{"formula": "Ag1 Co1 S2", "sg": "R-3m", "xc": "r2SCAN+SOC", "spin-splitting energy ΔE (VB) [meV]": 0.00, "α (VB spin splitting) [eV Å]": 0.00, "spin splitting of the conduction band [meV]": 0.00, "conduction-band spin-splitting coefficient α [eV Å]": 0.00}
{"formula": "Hg1 La1 Rb1 Se3", "sg": "Cmcm", "xc": "r2SCAN+SOC", "spin-splitting energy ΔE (VB) [meV]": 0.00, "α (VB spin splitting) [eV Å]": 0.00, "spin splitting of the conduction band [meV]": 0.00, "conduction-band spin-splitting coefficient α [eV Å]": 0.00}
{"formula": "Ag8 Ce1 Se6", "sg": "R-3", "xc": "r2SCAN+SOC", "spin-splitting energy ΔE (VB) [meV]": 0.00, "α (VB spin splitting) [eV Å]": 0.00, "spin splitting of the conduction band [meV]": 0.00, "conduction-band spin-splitting coefficient α [eV Å]": 0.00}
{"formula": "C9H6O4Zn", "sg": "P21/c", "xc": "r2SCAN+SOC", "spin-splitting energy ΔE (VB) [meV]": 0.00, "α (VB spin splitting) [eV Å]": 0.00, "spin splitting of the conduction band [meV]": 0.00, "conduction-band spin-splitting coefficient α [eV Å]": 0.00}
{"formula": "I1 O3 Rb1 U1", "sg": "P21/m", "xc": "r2SCAN+SOC", "spin-splitting energy ΔE (VB) [meV]": 0.00, "α (VB spin splitting) [eV Å]": 0.00, "spin splitting of the conduction band [meV]": 0.00, "conduction-band spin-splitting coefficient α [eV Å]": 0.00}
{"formula": "MoO2Cl2·H2O", "sg": "Pmn21", "xc": "r2SCAN+SOC", "spin-splitting energy ΔE (VB) [meV]": 0.00, "spin splitting of the conduction band [meV]": 5}
{"formula": "KMgPO4·H2O", "sg": "Pmn21", "xc": "r2SCAN+SOC", "spin-splitting energy ΔE (VB) [meV]": 4, "spin splitting of the conduction band [meV]": 0.00}
{"formula": "H6 Ir1 Li1 Rb2", "sg": "P-3m1", "xc": "r2SCAN+SOC", "spin-splitting energy ΔE (VB) [meV]": 0.00, "α (VB spin splitting) [eV Å]": 0.00, "spin splitting of the conduction band [meV]": 0.00, "conduction-band spin-splitting coefficient α [eV Å]": 0.00}